Calculated properties

| compound | symmetry | case | method | result |
|---|---|---|---|---|
| SnCo3Ge2 | P6/mmm | - | DFT (PBEsol) | near-Fermi-level density of states (DOS, window half-width ≈ 0.2 eV) 0.386 states/eV per atom; Hill shear modulus 101.5 GPa; Young's modulus (Voigt–Reuss–Hill average) 254.3 GPa; single-crystal elastic constant C11 323.9 GPa; single-crystal elastic constant C12 111.6 GPa; single-crystal elastic constant C13 86.82 GPa |
| Mg2ScZn | F-43m | - | DFT (PBEsol) | near-Fermi-level density of states (DOS, window half-width ≈ 0.2 eV) 0.452 states/eV per atom; mean Fermi speed 5.766 10⁵ m/s; Hill shear modulus 35.32 GPa; Young's modulus (Voigt–Reuss–Hill average) 87.61 GPa; single-crystal elastic constant C11 80.08 GPa; single-crystal elastic constant C12 44.28 GPa |
| Hf3TaC4 | Pmmm | - | DFT (PBEsol) | near-Fermi-level density of states (DOS, window half-width ≈ 0.2 eV) 0.202 states/eV per atom; Hill shear modulus 210.9 GPa; Young's modulus (Voigt–Reuss–Hill average) 505.3 GPa; ν (Hill average) 0.198; polycrystalline longitudinal elastic wave velocity v_l 6.465 km s⁻¹; shear sound speed (polycrystalline) 3.967 km s⁻¹ |
| laitakarite (Bi4Se2S) | - | pressure: 3 GPa | BEEF-vdW | near-Fermi-level density of states (DOS, window half-width ≈ 0.2 eV) 0.122 states/eV per atom |
| InAlZn2 | P4/mmm | in the InAlSn2 lattice | HSE06 hybrid DFT | near-Fermi-level density of states (DOS, window half-width ≈ 0.2 eV) 0.441 states/eV per atom; mean Fermi speed 10.71 10⁵ m/s |
| Au2Ga | P63/mmc | - | MS-B86bl | near-Fermi-level density of states (DOS, window half-width ≈ 0.2 eV) 0.327 states/eV per atom |
| ZrMoNiSi3 | Amm2 | - | DFT (PBEsol) | near-Fermi-level density of states (DOS, window half-width ≈ 0.2 eV) 0.450 states/eV per atom; Hill shear modulus 78.05 GPa; Young's modulus (Voigt–Reuss–Hill average) 201.7 GPa; ν (Hill average) 0.292; polycrystalline longitudinal elastic wave velocity v_l 6.531 km s⁻¹; shear sound speed (polycrystalline) 3.540 km s⁻¹ |
| Co2HfSi2 | I4/mmm | (110) in-plane biaxial strain of -1% | WC | near-Fermi-level density of states (DOS, window half-width ≈ 0.2 eV) 0.506 states/eV per atom |